{"formula": "orthorhombic MnAu5Zn6", "sg": "Immm", "xc": "r²SCAN", "mean Bader charge (Mn) [e]": 0.76, "mean Bader charge (Au) [e]": -0.72, "mean Bader charge (Zn) [e]": 0.47}
{"formula": "orthorhombic Ca2Pt5Ge3", "sg": "Ibam", "xc": "r²SCAN", "mean Bader charge (Ca) [e]": 1.47, "mean Bader charge (Pt) [e]": -0.85, "mean Bader charge (Ge) [e]": 0.44}
{"formula": "orthorhombic GaGeI", "sg": "Cmcm", "xc": "r2SCAN+rVV10", "mean Bader charge (Ga) [e]": 0.59, "mean Bader charge (Ge) [e]": -0.18, "mean Bader charge (I) [e]": -0.40}
{"formula": "monoclinic Ba5BiI5", "sg": "C2/m", "xc": "r2SCAN+rVV10", "mean Bader charge (Ba) [e]": 1.28, "mean Bader charge (Bi) [e]": -1.94, "mean Bader charge (I) [e]": -0.89}
{"formula": "SrYZn2", "sg": "P4/mmm", "xc": "r²SCAN", "mean Bader charge (Sr) [e]": 1.21, "mean Bader charge (Y) [e]": 1.47, "mean Bader charge (Zn) [e]": -1.34}
{"formula": "orthorhombic Ir2ZnSn2", "sg": "Immm", "xc": "r²SCAN", "mean Bader charge (Ir) [e]": -1.05, "mean Bader charge (Zn) [e]": 0.48, "mean Bader charge (Sn) [e]": 0.81}
{"formula": "trigonal diindium sulfide (In2S)", "sg": "P31m", "xc": "r2SCAN+rVV10", "mean Bader charge (In) [e]": 0.54, "mean Bader charge (S) [e]": -1.07}
{"formula": "h-BN", "sg": "P63/mmc", "xc": "r2SCAN+rVV10", "mean Bader charge (B) [e]": 2.30, "mean Bader charge (N) [e]": -2.30}
{"formula": "orthorhombic MnNpO4", "sg": "Cmmm", "xc": "r2SCAN+U", "mean Bader charge (Mn) [e]": 1.75, "mean Bader charge (Np) [e]": 2.78, "mean Bader charge (O) [e]": -1.13}
{"formula": "monoclinic YIn2PuSe4", "sg": "P2/m", "xc": "r2SCAN+rVV10", "mean Bader charge (Y) [e]": 1.93, "mean Bader charge (In) [e]": 0.64, "mean Bader charge (Pu) [e]": 1.69, "mean Bader charge (Se) [e]": -1.22}
{"formula": "hexagonal SrInGe", "sg": "P6_3/mmc", "xc": "r²SCAN", "mean Bader charge (Sr) [e]": 1.36, "mean Bader charge (In) [e]": -0.26, "mean Bader charge (Ge) [e]": -1.11}
{"formula": "tetragonal Mo5CrGa2", "sg": "P-4m2", "xc": "r²SCAN", "mean Bader charge (Mo) [e]": 0.05, "mean Bader charge (Cr) [e]": 0.42, "mean Bader charge (Ga) [e]": -0.33}
{"formula": "tetragonal YMg2Ni2", "sg": "I4/mmm", "xc": "r²SCAN", "mean Bader charge (Y) [e]": 1.68, "mean Bader charge (Mg) [e]": 1.40, "mean Bader charge (Ni) [e]": -2.24}
{"formula": "C-type thulium pyrosilicate", "xc": "r²SCAN", "mean Bader charge (Tm) [e]": 2.27, "mean Bader charge (Si) [e]": 3.33, "mean Bader charge (O) [e]": -1.60}
{"formula": "tetragonal ScZr4Ru5", "sg": "P4/mmm", "xc": "r²SCAN", "mean Bader charge (Sc) [e]": 1.53, "mean Bader charge (Zr) [e]": 1.56, "mean Bader charge (Ru) [e]": -1.55}
{"formula": "triclinic C14H14BrNO", "sg": "P-1", "xc": "r2SCAN+rVV10", "mean Bader charge (C) [e]": 0.07, "mean Bader charge (H) [e]": 0.17, "mean Bader charge (O) [e]": -1.22, "mean Bader charge (N) [e]": -1.37, "mean Bader charge (Br) [e]": -0.75}